r²SCAN (on a learned potential's structures, which DFT didn't relax again where its forces were small, with any size correction from that potential's own relaxations) run on Sr2MgH6 (strontium magnesium hydride) (P-3m1, no. 164), ion: H, by: vacancy, directions: 1 finished: H migration energy E_m (vacancy mechanism) = 0.07 eV
r²SCAN (on a learned potential's structures, which DFT didn't relax again where its forces were small, with any size correction from that potential's own relaxations) run on K3MgH5 (P4/mmm), ion: H, by: vacancy, directions: 1 finished: H migration energy E_m (vacancy mechanism) = 0.23 eV